{"formula": "F6 Mn1 Rb2 Ta1", "sg": "Fm3̄m, No. 225", "xc": "r2SCAN", "maximum local spin moment [μ_B]": 4.347}